{"formula": "h-MgO", "xc": "r2SCAN+SOC", "spin-splitting energy ΔE (VB) [meV]": 0.00, "VB spin-splitting coefficient α [eV Å]": 0.00, "conduction-band spin splitting Δ_c [meV]": 0.00, "spin-splitting coefficient α_CB [eV Å]": 0.00}
{"formula": "barium zinc molybdenum fluoride BaZnMoF7", "sg": "P21/c", "xc": "r2SCAN+U", "formation energy [eV per atom]": -3.19}
{"formula": "lanthanum vanadium oxide La11V4O26", "sg": "P-1", "xc": "HSE", "smallest eigenvalue of the electron effective-mass tensor [m_e]": 8.3, "electron effective mass m_n* (density of states) [m_e]": 6.9, "effective conduction band density of states (300 K) [cm^-3]": 4.5e+20, "hole effective mass m_h* [m_e]": 21, "smallest principal hole effective mass [m_e]": 8.9, "hole DOS mass m_dh [m_e]": 5.9}
{"formula": "PmBN2", "sg": "R-3c", "xc": "r²SCAN", "nearest-neighbour B–N distance [Å]": 1.46, "nearest-neighbour Pm–N distance [Å]": 2.49}
{"formula": "thallium cerium neptunium sulfide Tl2CeNp2S6", "sg": "C2/m", "xc": "r2SCAN+rVV10", "magnetization M [μB per atom]": 0.73}
{"formula": "CaIr2Si2", "sg": "P4/nmm", "xc": "r²SCAN", "formation energy [eV per atom]": -0.97}
{"formula": "alpha'-Sr2SiO4", "sg": "Pnma", "xc": "r²SCAN", "electron effective mass m* [m_e]": 0.45}
{"formula": "lithium magnesium nitride LiMgN", "sg": "Pnma", "xc": "r²SCAN", "bulk modulus [GPa]": 104}
{"formula": "Co-Ni-Ir compound CoNi5Ir6", "sg": "Immm", "case": "193Ir Mössbauer spectrum", "xc": "r²SCAN", "site-averaged isomer shift δ_IS (rel. to Ir metal) [mm/s]": 0.57}
{"formula": "C10H10BCl3CuF4N2S2", "sg": "P-1", "xc": "r2SCAN+rVV10 shifted to the HSE06 gap", "n_∞": 1.77, "ε_∞": 3.15, "RI at 589 nm": 1.82, "long-wavelength birefringence": 0.188, "refractive-index anisotropy at 589 nm": 0.214, "Abbe number (ν_d)": 18}
{"formula": "Sr-Au-Al compound SrAu2Al3", "sg": "C2/m", "xc": "r²SCAN", "σ_abs/V for a small spherical nanoparticle in water at λ = 400–700 nm [μm²/μm³]": 21, "σ_abs/V for a small spherical nanoparticle in water at λ = 700–1350 nm [μm²/μm³]": 4.9}
{"formula": "V-Ir compound VIr3", "sg": "Pm-3m", "xc": "r²SCAN", "σ_abs/V for a small spherical nanoparticle in water at λ = 400–700 nm [μm²/μm³]": 6.0, "σ_abs/V for a small spherical nanoparticle in water at λ = 700–1350 nm [μm²/μm³]": 2.2}